Computed values

Nd<sub>2</sub>MoO<sub>4</sub>(SeO<sub>3</sub>)<sub>2</sub> (space group P-1) was studied in r²SCAN, where its formation energy from the elements equals -2.28 eV/atom. Within r²SCAN+U, Fe<sub>2</sub>VF<sub>6</sub> (space group P4<sub>2</sub>/mnm) is found to have a formation energy from the elements of -2.69 eV/atom.